DFT results

r²SCAN+rVV10 gives the (11-1) surface of BiCuW2O8 (C2/m) a specific surface energy of 0.70 J/m2.
HSE06 gives orthorhombic ZnAs a theoretical minimum direct band gap of 1.39 eV.
r²SCAN, against HSE06's band edges predicts that barium incorporated on the lanthanum sublattice in La3YO6 (R-3) has an acceptor level position above Ev of 0.88 eV and a deepest defect transition level, from the nearer of the VBM and CBM of 0.88 eV.
r²SCAN gives a (310)-oriented Lu8Y7VO24 surface (P-3m1) (remark: may be polar) a specific surface energy of 1.25 J/m2.